Simulation summary

At the mBEEF level, magnesium telluride in Fm-3m (+0.5% uniaxial strain along [001]) shows a theoretical Eg of 0.91 eV. Experimentally, unstrained MgTe (zincblende, F-43m) has a band gap of 3.4 eV (direct, low temperature).
According to r2SCAN meta-GGA, KCaBi in P4/nmm has a theoretical Eg of 1.39 eV.
According to HSE06 hybrid DFT, Yb4Sb2O in I4/mmm (on the lattice of Yb4As2O) (remark: 4f levels left out) has a theoretical Eg of 0.73 eV.
At the DFT (PBEsol) level, Ni4AgCuAl2 in R-3m shows a theoretical Eg of 0.00 eV.